First-principles data

Q: What does LC-ωPBE-D3(BJ)/SMD//B3LYP-D4 give for Si–H bond oxidation in SiH3-H by aqueous HO2⁻ (stepwise oxidative pathway, 1 M etchant, 3 added explicit waters) (remark: this method missed its lab check)?
A: The free energy of the pre-reaction complex with respect to the isolated reactants at 25 °C is 13.2 kJ/mol, the G(TS1) − G(separated reactants) for Si–O formation at 25 °C is 36.4 kJ/mol, the G(adduct intermediate) − G(separated reactants) at 25 °C is 24.1 kJ/mol, the Gibbs free energy change from the separate reactants to transition state 2 (O–H bond formation, Si–H and O–O bond rupture, H transfer) at 25 °C is 102.9 kJ/mol and the product-complex free energy at 25 °C, referenced to the free reactants is -418.4 kJ/mol.

Task: estimate the rev-vdW-DF2 result for the reaction C2H6* → 2 CH3* on Al-terminated γ-TiAl(110) (remark: this method missed its lab check).
Answer: E_TS − E_IS, with the adsorbed reactant as initial state 2.82 eV and transition-state energy referenced to the vapor-phase reactant 2.63 eV

Task: estimate the r2SCAN result for interstitial O in wurtzite GaN in P63mc (neutral).
Answer: minimum oxygen–nitrogen separation r_min 1.46 Å, minimum oxygen–gallium separation r_min 1.82 Å, 2nd shortest O-Ga interatomic distance around O 1.95 Å and 2nd shortest O-N interatomic distance around O 2.45 Å

Q: What does rev-vdW-DF2 give for SiH3N(C(CH3)(NCH(CH3)2))(CH(CH3)2) adsorbed on Co/Si-terminated CoSi2(110) (remark: this method missed its lab check on binding energies; some starts fell apart, so it may be short-lived)?
A: The free energy of adsorption with harmonic vibrational contributions at 200 °C and 10 Pa is 0.68 eV, the free energy of adsorption with harmonic vibrational contributions at 300 °C and 10 Pa is 0.97 eV and the free energy of adsorption with harmonic vibrational contributions at 400 °C and 10 Pa is 1.26 eV.

Task: estimate the HSE06 result for F on O's site in HfZrO4 in P21 (an ordered alloy, on the 2a site with 2 Zr + 1 Hf + 1 O neighbours at a mean 2.21 Å) (remark: a charge may not be stable; the carriers may be the host's own; the host's gap may be too narrow; this method missed its lab check).
Answer: (0/-1) defect level above the top of the valence band 5.40 eV and (0/-1) defect level below the bottom of the conduction band 0.35 eV

Q: What does PBE0-D3(BJ)/SMD//B3LYP-D4 give for Ge–Ge oxidation in Ge(GeH3)2(OH)–GeH3 (Ge cluster model) by HO2⁻(aq) (3 additional explicit water molecules, 1 M etchant, single-step oxidation) (remark: this method missed its lab check)?
A: The free energy of the pre-reaction complex with respect to the isolated reactants at 25 °C is 0.2 kJ/mol, the Gibbs energy of the transition state relative to the separated reactants (2 Ge-O bonds form, Ge-Ge breaks, O-O breaks and H transfer, 25 °C) is 69.4 kJ/mol and the product-complex free energy at 25 °C, referenced to the free reactants is -336.1 kJ/mol.

Task: estimate the r2SCAN+rVV10 result for one Ne atom in sp²-bonded amorphous phase of BN (at rest in the lowest-energy site of one cell, centered 3.11 Å from the nearest atom of the pristine glass, shortest contact Ne–B 3.11 Å) (remark: the glass is a bond-switching model).
Answer: atoms-in-molecules (AIM) charge on neon -0.02 e, displacement of the most displaced atom of the amorphous host 0.00 Å and ΔE_strain of the amorphous host 0.00 eV

Q: What does r2SCAN+rVV10 give for an unsupported 5-cation-layer (111) slab cleaved from ferroelectric o-HfO2 (Pca21) (P ∥ c, 2 H2O(ads) per face, 45 Å² cell) (remark: this method missed its lab check; includes the effect of the field from its faces' net charge)?
A: The mean H2O uptake energy per molecule, relative to the adsorbate-free film (negative if downhill) is -1.578 eV.

Q: What does transition-state theory on optB88-vdW//r2SCAN+rVV10 give for the reaction Ru(EtCp)2 → C14H17Ru* + H* (by C-H scission, on the surface's metal atoms; Ru(EtCp)2 = bis(ethylcyclopentadienyl)ruthenium) at a full inhibitor layer of acetylacetone (enol) (bound by Hacac → C5H7O2* + ½ H2; 3.4 per nm²), less one molecule per cell, on bare TiN(100) (1.78 nm² cell, gas at 10 Pa) (remark: not checked against measurements; a product has no bond to the surface, and might desorb; its electronic state is in doubt; with estimated vibrations)?
A: The log10 of the rate constant of the reverse reaction in s⁻¹ at 250 °C is 9.4.

Q: What does scalar-relativistic r2SCAN give for an isolated neutral He–Ge atom pair (most stable electronic state found within the spin-unrestricted approach)?
A: The ⟨S²⟩ value at R = 0.7 Å is 2.01, the ⟨S²⟩ value at R = 0.8 Å is 2.01, the ⟨S²⟩ value at R = 0.9 Å is 2.01, the ⟨S²⟩ value at R = 1 Å is 2.01, the ⟨S²⟩ value at R = 1.1 Å is 2.01 and the ⟨S²⟩ value at R = 1.2 Å is 2.01.

Task: estimate the ωB97M-V/SMD//B3LYP-D4 result for the splitting of the Si–O linkage of Si(OSiH3)2(NH2)-OSiH3 (a molecular model of silicon oxynitride) by the F⁻ anion in aqueous media (3 extra explicit H2O, [etchant] = 1 M, associative pathway) (remark: this method missed its lab check).
Answer: in vacuo electronic energy contribution to the free energy of activation at 25 °C -85.3 kJ/mol, continuum solvation correction ΔΔG_solv to the free-energy barrier at 25 °C 78.7 kJ/mol, zero-point component ΔE_ZPE of the Gibbs activation energy at 25 °C 13.1 kJ/mol, thermal correction to ΔH‡ at 25 °C (ZPE not included) -5.5 kJ/mol and −TΔS contribution to ΔG‡ at 25 °C 70.8 kJ/mol

Task: estimate the RPBE//rev-vdW-DF2 result for CH3 adsorbed on the (111) face of iridium after preadsorption of 1.9 C5H4CH3 groups per nm² (A = 1.61 nm²) (remark: the same calculation in rev-vdW-DF2 missed its lab check on clean surfaces).
Answer: adsorbate binding energy (negative = attractive) -1.59 eV

Task: estimate the B3LYP-D4/C-PCM result for the second intermediate in the aqueous cleavage of the Si-Ge bond of SiH2(GeH3)-GeH3 (a cluster model of SiGe) by F⁻ (3 further explicit waters, etchant at 1 mol/L, associative path; at this point: with the bond broken and a new group on the center).
Answer: length of the Si–Ge bond to the leaving group 3.613 Å, internuclear separation R(Si–F) of the new bond 1.680 Å and angle subtended at the central atom by the added group and the leaving group 166 degrees

Task: estimate the PBEsol result for Zr-substituted rutile TiO2 (1 Zr_Ti per 8-f.u. cell) ((110) film coherently strained to RuO2, space group P1, ideal rutile axes with a ≤ b) (remark: not checked against measurements; functionals give different space groups; for one orientation of the dopants; undoped rutile TiO2 comes out much too soft; includes local shifts around the defects).
Answer: average polar displacement of Ti along a 0.027 Å, average polar displacement of Ti along b 0.017 Å and site-averaged Ti polar displacement δ_c 0.026 Å

Task: estimate the LDA result for Ba-substituted Ruddlesden-Popper Sr3Ti2O7 (4 Ba on Sr sites per 2 f.u.) (lowest arrangement found, stress-free, space group I4/mmm, the ideal Ruddlesden-Popper cell's axes a ≤ b) (remark: the same calculation in PBEsol on the r2SCAN+rVV10 structure missed its lab check).
Answer: ε_∞,aa 5.71, ε_∞ along b 5.71 and cc component of the high-frequency dielectric tensor ε_∞ 5.45

Q: What does transition-state theory with Eckart tunneling on CCSD(T)//ωB97X-D3(BJ) give for the vapor-phase conversion of RhCl(CO) into RhHClI(CO) via HI oxidative addition (remark: the same calculation in ωB97M-V missed its lab check on rates; needs a change of spin, so may be far slower; overstated, as the saddle lies below the reactants; may be far slower at low pressure; its basis overbinds saddles with such heavy atoms, so the barrier is probably too low)?
A: The log10 of the high-pressure-limit rate constant (cm³ molecule⁻¹ s⁻¹) for the singlet pathway at 100 °C is -9.6, the log10 of the high-pressure-limit rate constant (cm³ molecule⁻¹ s⁻¹) for the singlet pathway at 200 °C is -9.5, the log10 of the high-pressure-limit rate constant (cm³ molecule⁻¹ s⁻¹) for the singlet pathway at 300 °C is -9.5 and the log10 of the high-pressure-limit rate constant (cm³ molecule⁻¹ s⁻¹) for the singlet pathway at 400 °C is -9.5.

Task: estimate the transition-state theory on ωB97M-V//r2SCAN+rVV10 result for the reaction O-[C3H9Si]* + MoO2Cl2 → O-MoO2Cl* + [C3H9Si]Cl at a full inhibitor layer of (dimethylamino)trimethylsilane (bound by SiMe3(NMe2) + H* → SiC3H9* + C2H7N; 3.4 per nm²), less one molecule per cell, on amorphous InGaZnO4 with 6.9 OH per nm² (1.16 nm² cell, gas at 10 Pa) (remark: not checked against measurements; an unconfirmed saddle; one patch of a glass that a learned potential made; other bonds change too; the slab has a lower form; with estimated vibrations).
Answer: log10(r_net / s⁻¹) per site at 250 °C, competing reactions neglected -6.1, log10(r_net / s⁻¹) per site at 400 °C, competing reactions neglected -4.7 and log10(r_net / s⁻¹) per site at 550 °C, competing reactions neglected -3.8

Task: estimate the RPBE + dilute-defect thermodynamics with r2SCAN vibrations result for Ta_Al antisite paired with an Al interstitial in tantalum trialuminide in I4/mmm, no. 139 (most stable of the geometries considered, tetragonal D0_22 (tI8) lattice) (remark: not checked against measurements).
Answer: log10 of the equilibrium defect concentration per lattice site at 400 °C in the stoichiometric crystal -36.7, base-10 logarithm of the equilibrium number of defects per lattice site at 400 °C in off-stoichiometric material with 0.2 at.% excess aluminum -42.2 and base-10 logarithm of the equilibrium number of defects per lattice site at 400 °C in off-stoichiometric material with 0.2 at.% excess tantalum -32.5

Q: What does RPBE give for antimony on a lattice site in elemental tantalum in Im-3m, no. 229 (remark: the same calculation in PBEsol missed its lab check)?
A: The V_rel is 2.9 Å^3, the strain derivative of the formation energy under tensile biaxial strain in the (110) plane is -34 meV/% and the slope of defect formation energy vs. axial tensile strain, uniaxial stress in the [100] direction is -8 meV/%.

Task: estimate the r2SCAN+rVV10//rev-vdW-DF2 result for the surface reaction SiH2N(CH3)2_ads → SiHN(CH3)2_ads + H_ads on single-crystal W(110) (remark: not checked against measurements).
Answer: reaction energy at infinite separation of the adsorbed species -0.40 eV

Q: What does RPBE ΔSCF on r2SCAN+rVV10 geometries give for a C atom (bonded to 2 H, O and C) of intact adsorbed BuOH on Ru(0001) surface with a 1/4 ML p(2×2) oxygen adlayer in hcp hollow sites (surface coverage 0.99 nm⁻²) (remark: its lab check passed, but had no case like this)?
A: The binding energy E_b of the carbon 1s level with respect to the Fermi energy after calibration to one experimental line is 286.16 eV.

Q: What does r2SCAN on HSE06 geometries give for indium-site magnesium in bixbyite diindium trioxide (charge 0, spin 1/2, on the In site with 6 O at a mean 2.19 Å, about C2 symmetry, nucleus: In with 6 O at 2.17 to 2.23 Å, 2.23 Å from the atom with the most spin, mean of 2 alike) (remark: a lower, rearranged state exists; the isotropic part lacks core polarization)?
A: The ¹¹⁵In isotropic hyperfine constant is -64.6 MHz and the axial hyperfine parameter b for indium-115 (with A∥ = a + 2b) is -1.60 MHz.

Q: What does B2GP-PLYP-D3(BJ)//ωB97X-D3(BJ) give for gaseous IrHCl3⁻ (singlet, anion of: trichlorohydridoiridium)?
A: The relative electronic energy of the triplet (singlet = 0) is 0.29 eV.

Task: estimate the ωB97M-V//ωB97X-D3(BJ) result for gas-phase fragmentation of the HfHF2⁻ anion to HfF2⁻ and atomic hydrogen (remark: not checked against measurements).
Answer: reaction energy for dissociation at 0 K 2.96 eV